Simulation summary

Task: estimate the DFT-r2SCAN result for Ir2Rh3NiPt [P-1].
Answer: computed Eg 0.00 eV

Task: estimate the HSEsol result for YPdGa2Al4 [#123].
Answer: near-Fermi-level density of states (DOS, window half-width ≈ 0.4 eV) 0.169 states/eV per atom